Within r²SCAN, Li3SbTe4 [Pmm2] (remark: doubtful: it includes the strain energy of another functional's geometry) is found to have an energy relative to the I-42m order of 112.7 meV/atom.
Within PBE, cadmium indium selenide [Aem2] is found to have an energy relative to the I-42m order of 8.209 meV/atom.